{"compound": "SrCaNI", "space_group": "P63mc", "method": "DFT-LDA", "energy relative to the R-3m structure [meV/atom]": -2.04}
{"compound": "CS2", "space_group": "#136", "system": "at p = 0.5 GPa", "method": "TASK", "theoretical band gap [eV]": 3.71}
{"compound": "Ru2NiCuAl2", "space_group": "P4mm", "system": "at 20 GPa", "method": "LAK", "density of states within about 0.4 eV of the Fermi level [states/eV per atom]": 0.739}
{"compound": "CoNi7Si2Ge2", "space_group": "Pm", "system": "+2% biaxial strain in the (010) plane, other dimensions held", "method": "PET-OMat-S (machine-learned potential)", "energy relative to the unstrained cell [meV/atom]": 10.25, "mean in-plane stress, positive in tension [GPa]": 6.861}
{"compound": "Mg2ZnO3", "space_group": "#11", "method": "DFT-LDA", "volume [Å³ per atom]": 10.8}
{"compound": "AcLaTl2Te3Se", "space_group": "#12", "system": "biaxial ε∥ = -0.5%, (001) plane", "method": "r2SCAN meta-GGA", "hole mass (harmonic mean over directions) [m_e]": 0.314, "energy relative to the unstrained cell [meV/atom]": 0.301, "mean in-plane stress, positive in tension [GPa]": -0.252}
{"compound": "AmBr2", "space_group": "#14", "method": "HISS", "theoretical band gap [eV]": 3.00}
{"compound": "Ga2Al4As3Bi3", "space_group": "P3m1", "method": "PET-OMat-S (machine-learned potential)", "elastic constant C44 [GPa]": 24.52, "Poisson's ratio (Hill average)": 0.263, "longitudinal speed of sound in a polycrystal [km/s]": 3.868, "transverse speed of sound in a polycrystal [km/s]": 2.195, "elastic Debye temperature [K]": 237.8}